DFT results

rutile TiO2 [P42/mnm], substitutional platinum on the titanium site, charge -1, spin 1/2, about D2h symmetry, nucleus: Pt with 6 O at 2.02 to 2.08 Å, part of the defect and with the most spin; HSE06 (remark: transition-metal guests' couplings missed their lab check; much of the isotropic part may be the PAW potential's error; the orbital term is left out, and may be large); principal ¹⁹⁵Pt hyperfine value (smallest in size): -15.1 MHz; principal ¹⁹⁵Pt hyperfine value (middle in size): -515 MHz; principal ¹⁹⁵Pt hyperfine value (largest in size): -679 MHz; core-polarization part of the isotropic ¹⁹⁵Pt hyperfine coupling: -982 MHz
diamond cubic Si [Fd-3m], Bi on Si's site next to Pt on Si's site, charge 0, spin 1/2, about Cs symmetry, nucleus: Pt with 3 Si at 2.31 to 2.33 Å and 1 Bi at 2.65 Å, part of the defect and with the most spin; HSE06 (remark: transition-metal guests' couplings missed their lab check; the ground state is unsure; much of the isotropic part may be the PAW potential's error; the orbital term is left out, and may be large); principal ¹⁹⁵Pt hyperfine value (smallest in size): 1775 MHz; principal ¹⁹⁵Pt hyperfine value (middle in size): 1863 MHz; principal ¹⁹⁵Pt hyperfine value (largest in size): 2238 MHz; core-polarization part of the isotropic ¹⁹⁵Pt hyperfine coupling: -264 MHz